First-principles data

| crystal | space group | method | computed band-gap energy [eV] |
|---|---|---|---|
| Sn₂SrTe₃ | P3̄m1, No. 164 | Hartree-Fock | 4.9 |